DFT results

- SrMgHfPt2 [I-4m2]: MACE-MPA-0 (machine-learned potential) energy of formation -0.84 eV per atom
- PdNiSi4 [R-3m, No. 166]: DFT (r2SCAN) resistivity at 300 K 20.5 μΩ cm
- In2IClBr4 [P1, No. 1]: GW (G0W0 from PBE) theoretical smallest direct gap 3.954 eV
- Cs3RbPd2Te4 [C2, No. 5], at a pressure of 1 GPa: r2SCAN+D3(BJ)-ATM theoretical smallest direct gap 1.220 eV
- GaAlBP3 [C2221, No. 20]: DFT-PBEsol static permittivity 12.2
- MnRh2Ga [Fm-3m, No. 225]: hybrid DFT (HSE06) volume 13.8 Å³ per atom
- Cs2KNaOI2 [Immm, No. 71], under biaxial strain of +1.2% in the (001) plane: N12 mean electronic relative permittivity 3.075, long-wavelength refractive index (mean over directions) 1.754
- Cd3ZnTe4 [Pmm2, No. 25]: DFT (r2SCAN) hole mass (harmonic mean over directions) 0.215 m_e
- SrScPt2Ga4 [Amm2]: DFT-PBEsol density of states within about 0.2 eV of the Fermi level 0.518 states/eV per atom, shear modulus (Hill average) 39.58 GPa, Young's modulus (Hill average) 104.1 GPa, Poisson's ratio (Hill average) 0.316, longitudinal speed of sound in a polycrystal 4.009 km/s, transverse speed of sound in a polycrystal 2.081 km/s
- ZrSn2S3Se3 [P3m1, No. 156], uniaxial strain ε = +1.5% along [11-20]: rVV10 energy relative to the unstrained cell 1.628 meV/atom, uniaxial stress, positive in tension 1.369 GPa
- BaPd3Ga2 [P6/mmm, No. 191]: hybrid DFT (HSE06) lowest optical phonon at the zone centre (negative if imaginary) 30.34 cm⁻¹
- Rb2Mg2PBi [P4mm]: r2SCAN+D4 volume 30.9 Å³ per atom